Simulation summary

| Formula | Space group | System | Functional | Remark | Result |
|---|---|---|---|---|---|
| iridium monoboride | Cmcm, orthorhombic | - | HSE06 hybrid DFT | doubtful: it includes the strain energy of another functional's geometry | formation energy -0.33 eV/atom |
| Ru3CoNi2 | Cm | (010) surface, 5.2 Å film | r2SCAN meta-GGA | doubtful: it includes the strain energy of another functional's geometry | surface energy 2.64 J/m2 |
| Zn2YGe2 | Cmcm, orthorhombic | (001) facet, 4.0 Å thick layer | r2SCAN meta-GGA | doubtful | density of states within about 0.2 eV of the Fermi level 0.346 states/eV per atom |
| Hg2CdS3 | Cmc21, orthorhombic | (100) facet, 12.4 Å thick layer | r2SCAN meta-GGA | - | mean distance to the nearest neighbour 2.469 Å; distance between the film's outermost nuclei 10.45 Å; shortest distance between two atoms 2.354 Å |
| Pd2ZrSi2 | Cmc21, orthorhombic | neutral V_Zr, 30-atom cell, chemical potentials of the pure elements | optB88-vdW | doubtful: it includes the strain energy of another functional's geometry | formation energy 3.02 eV |
| SrHOBr | P63mc, hexagonal | (11-20) facet, 4.1 Å thick layer | r²SCAN+D3(BJ) | - | electron affinity 1.60 eV |
| 2H-CuAlO2 | P63/mmc | (10-10) surface, 9.9 Å film | N12-SX | - | ionization potential 5.21 eV |
| bixbyite diindium trioxide | - | Ni_In (site 1 of 2), 1-in-16 replacement | r2SCAN meta-GGA | doubtful | substitution energy 3.26 eV |
| Ir3RuSc4 | I4/mmm, tetragonal | Hf_Sc, 1-in-16 replacement | HSE12 | - | density of states within about 0.4 eV of the Fermi level 0.185 states/eV per atom |
| Pt2RuSc3 | P-3m1, trigonal | (10-10) facet, 15.8 Å thick layer | r2SCAN meta-GGA | - | surface energy 1.67 J/m2 |
| ordered K0.5Rb0.5LiTe | P4mm, tetragonal | - | r2SCAN meta-GGA | - | elastic Debye temperature 191.9 K |
| Al4Fe3 | I4/mmm, tetragonal | - | DFT (PBEsol) | - | lattice constant a 2.972 Å; lattice constant c 19.65 Å; density 5.271 g/cm³; mean distance to the nearest neighbour 2.457 Å; shortest distance between two atoms 2.450 Å |
| Al4NiPt3Sr2 | P-4m2, tetragonal | neutral Al_Sr, 30-atom cell, chemical potentials of the pure elements | DFT-LDA | doubtful: it includes the strain energy of another functional's geometry | formation energy 2.57 eV |
| GaCd2AgTe4 | Pm, monoclinic | - | DFT (PBEsol) | - | volume 32.1 Å³/atom |
| LaNa2SbTeS3 | Pm, monoclinic | - | r2SCAN meta-GGA | doubtful | electron effective mass 0.32 m_e |
| Mo2WNbSi2Ge6 | Imm2, orthorhombic | - | r2SCAN meta-GGA | - | formation energy -0.14 eV/atom |
| Ga3In3P2SbAs3 | P1, triclinic | - | MACE-MPA-0+D3(BJ) (machine-learned potential) | - | formation energy -0.20 eV/atom |
| Pd3Te4 | Fd-3m | S substituting for Te, 3.12% S | HSE06 hybrid DFT | - | density of states within about 0.4 eV of the Fermi level 0.425 states/eV per atom |
| ordered In0.625Ga0.375Te0.25Se0.75 | P1, triclinic | Bi_Se (site 3 of 6), 1-in-12 replacement | r²SCAN+D3(BJ) | - | substitution energy 2.20 eV |
| beta-niobium hemicarbide | - | Lu_Nb, 1-in-18 replacement | r2SCAN meta-GGA | - | substitution energy 1.05 eV |
| BaB2PbO6 | R-3, rhombohedral | P_O, 1-in-24 replacement | DFT (PBEsol) | - | substitution energy 5.35 eV |
| HfZrTiPd4As4 | Pm | - | DFT (PBEsol) | - | calculated gap between filled and empty levels 0.000 eV |
| AlGa5Y | P4/mmm, tetragonal | - | PET-OMAD-S (machine-learned potential) | - | shear modulus (Hill average) 19.91 GPa; Young's modulus (Hill average) 54.15 GPa; elastic constant C11 100.3 GPa; elastic constant C12 34.19 GPa; elastic constant C13 52.42 GPa; elastic constant C33 105.0 GPa |
| ordered Hf0.2Ti0.8N | I4/mmm, tetragonal | Ta_Hf, 1-in-5 replacement | TM | - | density of states within about 0.4 eV of the Fermi level 0.416 states/eV per atom |
| AlAgZr | I4mm, tetragonal | (110) facet, 10.7 Å thick layer | HSE06 hybrid DFT | - | work function 3.98 eV |
| CoAl11 | P-3m1 | Ni substituting for Co, 1 in 4 | r2SCAN meta-GGA | doubtful | substitution energy -0.39 eV |
| Ti2NiO5 | Cmcm, orthorhombic | - | HSE06 hybrid DFT | - | volume 11.2 Å³/atom |
| ordered MoS0.5SeTe0.5 | - | neutral V_Mo (next to 2 S, 2 Se and 2 Te) in a sheet, 36-atom cell, chemical potentials of the pure elements | r2SCAN meta-GGA | - | formation energy 5.43 eV |
| In2Ag3Au4 | - | (001)-oriented film, thickness: approx. 8 Å, indexing: ordered cell, substitution: Ni for outermost Ag | SG4 | - | work function 4.26 eV |
| Ni2Ti3Si4 | C2/m, monoclinic | (001) facet, 6.8 Å thick layer | r2SCAN meta-GGA | - | density of states within about 0.2 eV of the Fermi level 0.675 states/eV per atom |
| ordered Pb4SnSe2.5Te2.5 | P1, triclinic | - | r2SCAN meta-GGA | - | calculated widest gap near the Fermi level 0.539 eV; calculated gap between filled and empty levels 0.539 eV |
| CuSn2 | - | (001) film, about 12 Å thick, with Al for the outermost Sn | HSE12 | - | work function 4.08 eV |